According to r²SCAN, a neutral Li monovacancy (V_Li) in Rb2LiRhH6 [P-3m1] (60-atom cell) has a M_tot per cell of 1 μ_B and a largest local magnetic moment (spin contribution) of 0.189 μ_B.
According to PBEsol, a neutral Pt-on-Si antisite (8-fold site) in Mg2Pt4AlSi3 [P-4m2] (40-atom cell) has a density of states N(E) averaged over approximately E_F ± 0.4 eV of 0.348 states/eV per atom.